crystal  space group  functional  real part ε$_1$ of the complex permittivity for 633 nm light  ε$_2$ at 633 nm
As2 P1 Sc3  P$\bar{3}$m1  r2SCAN  8.8  13
As3 Ca1 La2  P$\bar{3}$m1  r²SCAN+rVV10  3.3  5.6
RhInSn  F-43m  r2SCAN  -0.19  8.5
MoMn3N  Pm-3m  r2SCAN  -1.4  23
Hf2 N3 Zr2  C2/m  r2SCAN  -3.7  24
Hg1 Lu3 Ru2  P4/mmm  r2SCAN  -0.16  13
B1 La1 N1 Pt1  P4/nmm  r2SCAN  1.6  5.5
Pd1 Pt1 Sr2  Fm$\bar{3}$m  r2SCAN  -8.0  17
Mg3 Pd2 Sc1  Fd$\bar{3}$m  r2SCAN  -7.2  20
SrPt3Si  C2/m  r2SCAN  -3.5  18
Ba3Cu2Si4  C2/m  r2SCAN  3.4  7.2
Ir1 Mo1 Ta2  Fm$\bar{3}$m  r2SCAN  22  30
La1 Pd2 Si1  Cmcm  r2SCAN  -0.33  12
Cr2 Si3 Ti3  P6$_3$/mcm  r2SCAN  4.1  25
Y3MgAg2  P4/mmm  r2SCAN  -3.4  12
Au1 N2 Sb1 Ti4  P$\bar{6}$m2  r2SCAN  -0.51  25
Cu3 Mg2 Pd4  C2/m  r2SCAN  -8.1  15
Y3Mg3PdZn2  P-62m  r2SCAN  -13  21
Co2 In1 N1 Ni1  P4/mmm  r2SCAN  6.4  15
Mg9ZnGa2  P4/mmm  r2SCAN  -29  16
Cu1 Pt3 Si4 Zr2  P$\bar{4}$m2  r2SCAN  6.9  19
Ge2 Y1  Cmcm  r2SCAN  -3.8  14
As1 Ge3 Te4  Imm2  r²SCAN+rVV10  -25  35
B1 Sn3 Ti5  P6$_3$/mcm  r2SCAN  -0.12  22